First-principles data

Q: What does r2SCAN ΔSCF on r2SCAN+rVV10 geometries give for an O atom (in C11H10Co2O5; bonded to C; O-C 1.14 Å) of the adsorbed product of the step CCTBA → CO* + C11H10Co2O5* (CCTBA dissociates at its Co-C bond) on bare Cu(111) (coverage 1.14 per nm²) (remark: its lab check passed, but had no case like this; the product may have lower forms; a charge-transfer final state, so the main line may lie higher)?
A: The O 1s core-level binding energy (CLBE, Fermi-level reference, aligned to one measured peak) is 533.10 eV.

Q: What does LAK ΔSCF on r2SCAN geometries give for an In atom (neighbours O at 2.07, 2.15, 2.15, 2.17, 2.20 and 2.23 Å; nearest metal Zn at 2.86 Å) in non-crystalline In–Ga–Zn oxide with [In]:[Ga]:[Zn] = 2:1:1 (defect-free, quenched sample 8) (remark: not checked against measurements; a learned potential made the glass)?
A: The In 3d BE shift vs. mean In BE of the defect-free film is -0.61 eV.

Task: estimate the rev-vdW-DF2//r2SCAN+rVV10 result for the reaction MgCl2(NMe3)* + NMe3(g) → MgCl2(NMe3)2* at a top Mg atom (originally bonded to 5 O) on bare MgO(100) (1.41 nm² cell) (remark: not checked against measurements; a state may be metastable).
Answer: reaction energy for uptake of the ligand -0.29 eV

Q: What does r2SCAN meta-GGA give for the 24 In atoms in amorphous In-Ga-Zn oxide (In:Ga:Zn = 2:3:1) (defect-free, quenched sample 6) (remark: such values missed their lab check, which had only other elements; a learned potential made the glass)?
A: The mean abs(C_Q) of In-115 over all sites is 220 MHz, the mean absolute ¹¹⁵In quadrupolar coupling constant C_Q over the 10 sites coordinated by 5 O atoms is 257 MHz and the mean absolute ¹¹⁵In quadrupolar coupling constant C_Q over the 13 sites coordinated by 6 O atoms is 193 MHz.

Task: estimate the r2SCAN-D4//ωB97X-D3(BJ) result for the gas-phase dissociative ionization e⁻ + SbMe2(OSiMe3) → SbMe(OSiMe3) + CH3⁺ + 2 e⁻ (remark: not checked against measurements).
Answer: thermodynamic energy threshold E_thr at 0 K 12.47 eV

Q: What does r2SCAN meta-GGA give for manganese diffusing interstitially in ruthenium monosilicide (RuSi) (Pm-3m)?
A: The μ(Mn) in the lowest-energy state is 3.78 Bohr magnetons, the ΔV_rel (ground state) is 26.0 Å^3, the closest Mn-Ru contact in the lowest-energy structure is 2.62 angstrom and the closest Mn-Si contact in the lowest-energy structure is 2.65 angstrom.

Q: What does r2SCAN+rVV10 give for erbium at the magnesium position in magnesium cadmium telluride Mg3CdTe4 (P-43m) (an ordered alloy)?
A: The Bader charge of the Er atom in charge state +1 is 1.77 e and the Bader charge of the Er atom in charge state -1 is 1.71 e.

Q: What does RPBE on rescaled r2SCAN geometries give for a free-standing 0.74 nm diameter [10-10] nanowire of Ni2Al3 (P-3m1) (22 atoms per repeat, as Al14Ni8, 300 K, current along the wire) (remark: not checked against measurements; partly reconstructed from the ideal cut; a lower structure may have been missed; gapped, so only thermal carriers conduct and the value is very unsure)?
A: The G_ball is 0.734 G₀, the ballistic conductance per unit cross-sectional area is 0.128 ×10¹⁵ S/m², the (G_bal/A)/(G_bal/A)_bulk is 0.220 and the relative conductivity σ/σ_bulk (constant-τ approximation, same τ for both) is 0.0668.

Q: What does RPBE at r2SCAN's lattice give for Ge on Zr's site next to interstitial O in monoclinic ZrO2 (P21/c) (charge +2, at a 3-fold site of O, C1 symmetry, local vibrational mode: the highest of 2, mainly a stretch of O-O) (remark: its lab check passed, but had no case like this)?
A: The mode frequency (harmonic) is 842 cm⁻¹.

Q: What does HSE06 + one-dimensional multiphonon theory give for palladium at the indium position in zinc-blende indium phosphide (net spin 2 μB at charge +1 and 3 μB at charge 0) (remark: the same atoms are lower as another defect; the spin is unsure; from an extrapolated curve; such values missed their lab check badly, and real capture can be far faster)?
A: The direct NMP hole capture cross section, 300 K, charge state 0 is 5.6e-14 cm², the direct NMP hole capture cross section, 150 K, charge state 0 is 9.7e-14 cm², the direct NMP hole capture cross section, 450 K, charge state 0 is 3.9e-14 cm², the nonradiative hole capture coefficient at room temperature, direct multiphonon emission, for a centre initially in charge state 0 is 7.9e-07 cm³/s and the E_a(σ_p) near 300 K, q = 0 before capture is -0.02 eV.

Q: What does HSE06 hybrid DFT give for a complex of germanium at the gallium position and calcium at the gallium position in monoclinic gallium oxide (charge +1, spin 1/2, on the Ga site with 4 O at a mean 1.84 Å and the Ga site with 6 O at a mean 2.00 Å, about C1 symmetry, nucleus: O with 3 Ga at 1.85 to 1.96 Å, 2.74 Å from the atom with the most spin)?
A: The isotropic ¹⁷O hyperfine constant A_iso is -9.19 MHz, the axial component of the ¹⁷O hyperfine tensor, (A∥ − A_iso)/2 is -7.87 MHz, the quadrupolar coupling constant χ of oxygen-17 is 6.84 MHz, the η is 0.09, the spin density integrated over the atom's Voronoi cell is 0.042 electrons and the net s-electron spin within the atom's projector augmented-wave sphere is 0.001 electrons.

Task: estimate the optB88-vdW on rev-vdW-DF2 geometries result for an ordered monolayer of the aminosilane C15H36N2Si (O-H* + R-SiMe2(NMe2) → O-SiMe2R* + HNMe2, R = 11-aminoundecyl) on (0001) face of 4H-SiC fully covered with OH, one on each surface Si atom (3.05 molecules per nm², 1 per cell) (remark: this kind of calculation missed its lab check; on the hexagonally stacked one of this polytype's two terraces; such changes were mostly too negative; the uncoated slab has two close forms, which differ in work function).
Answer: vacuum level shift ΔE_vac on coating, excluding band bending -0.58 eV

Q: What does r2SCAN+rVV10 give for initially bare rutile GeO2(110), after replacing 5.6 O per nm² by S (1.07 nm² cell) (remark: a rebuilt layer, which a real surface needn't reach; sensitive to the slab's thickness)?
A: The valence band maximum of the slab's upper half relative to vacuum is -7.02 eV and the conduction band minimum of the slab's upper half relative to vacuum is -5.05 eV.

Task: estimate the optB88-vdW//rev-vdW-DF2 result for the reaction Ni(CH2CHCH2)Cp(g) + AlI3(g) → NiAl(s) + CpH(g) + 1/2 CH2CHCHCH2(g) + 1/2 C2H2(g) + 3/2 I2(g) (remark: this method missed its lab check, putting depositions too far uphill).
Answer: ZPE-uncorrected reaction energy (electronic energies only) 2.31 eV, reaction free energy at 200 °C with each gas at 1 bar 1.27 eV, reaction free energy at 300 °C with each gas at 1 bar 1.06 eV and reaction free energy at 400 °C with each gas at 1 bar 0.87 eV

Q: What does r2SCAN+rVV10 give for the reaction S-S + CH3OH → S-OCH3 + H-S of one molecule with one S-S bond in glassy GeS2 (at one 2.06 Å bond picked for a low product, with the attacked S bonded to 1 S and 1 Ge, and the leaving S to 1 S and 1 Ge at an angle of 95° to the bond, with the molecule beside it, before it reacts) (remark: a learned potential made the glass)?
A: The net atomic charge on the attacked S (Bader) is -0.28 e, the net atomic charge of the leaving S from Bader analysis is -0.34 e, the AIM charge on the oxygen atom from the reactant molecule is -1.17 e and the AIM charge on the hydrogen atom being transferred is 0.60 e.

Q: What does r2SCAN meta-GGA give for polar orthorhombic (Pca21) HfO2 with La on 12.5% of the cation sites and compensating vacancies on 3.12% of the O sites, with the dopants filling adjacent cation planes in turn, normal to the polar phase's b axis (stress-free, Hf28La4O62 cell, uniform polarization reversal with oxygen crossing the cation planes, through Pbcm) (remark: not checked against measurements; includes an atom's hop to another site)?
A: The energy barrier to polarisation reversal, ΔE_b is 141.5 meV per formula unit, the energy offset of the reversed-polarization state from the starting state, without dopant migration is 10.3 meV per formula unit and the c-axis spontaneous polarization, half the polarization change on switching is 67.0 μC/cm2.